DFT results

With mBEEF, we obtain for orthorhombic NdCoGe₂ (Cmcm) a DOS within ~0.2 eV of E_F of 0.822 states/eV per atom, a spin polarization P close to the Fermi level of 34.63 % and a largest atomic spin magnetic moment of 2.924 Bohr magnetons.